crystal; symmetry; theory; theoretical density [g cm⁻³]; energy relative to competing phases [meV/atom]; cohesive energy [eV per atom]; DOS at the Fermi level [per eV per atom]
CuSrGe; P63/mmc; DFT (r2SCAN); 5.30; 18; 3.65; 0.74